| Formula | Space group | System | Functional | Remark | Surface energy [J/m²] | lab value |
|---|---|---|---|---|---|---|
| Y4BiPdSe3 | R3m | (01-18) surface | r2SCAN+rVV10 | - | 0.78 | - |
| Cu₃Gd₂Mn₂Ni₅(0001) surface | R3m, #160 | - | r2SCAN | - | 1.50 | - |
| MgZnSe4 | P21/c | (001) surface | r2SCAN+rVV10 | - | 0.46 | - |
| SSeSn(0001) surface | R3m, #160 | - | r2SCAN+rVV10 | - | 0.14 | - |
| BiLaS(101) surface | P4/nmm, #129 | - | r2SCAN | - | 0.45 | - |
| NiAs-type PdTe(101̄1) surface | - | - | r2SCAN | - | 0.41 | - |
| Ag₂O₁₂V₃YZn₂(100) surface | I4₁/acd, #142 | - | r2SCAN | may be polar | 0.84 | - |
| Al₂GaP₃(101) surface | Cc, #9 | - | r2SCAN | - | 1.00 | - |
| H₆K₂RuSn(111) surface | Fm3̄m, #225 | - | r2SCAN | may be polar | 0.32 | - |
| Ca₃O₁₅Si₃Ti₂Zr(100) surface | C2/c, #15 | - | r2SCAN | - | 0.80 | - |
| AlOs₄Si₃(32̄1̄2) surface | R3, #146 | - | r2SCAN | - | 2.68 | - |
| CsMgZnBiSe | C2221 | (131) surface | r2SCAN | - | 0.28 | - |
| GeLiNbO₅(110) surface | P2₁/c, #14 | - | r2SCAN+rVV10 | - | 1.04 | - |
| LaSb₃Te₆(0001) surface | R3m, #160 | - | r2SCAN+rVV10 | - | 0.18 | - |
| Ni₅Si₃(221̄) surface | C2/c, #15 | NSP calculation | r2SCAN | - | 1.95 | - |
| keatite O₂Si(102) surface | - | - | r2SCAN | - | 1.80 | O2Si (amorphous): mean surface energy 0.27 J/m² (surface enthalpy) |